Calculated properties

Ra4PdPt4Cd (space group C2/m) / anisotropic Eliashberg theory in r2SCAN / superconducting temperature by anisotropic Eliashberg theory in r2SCAN 0.0 K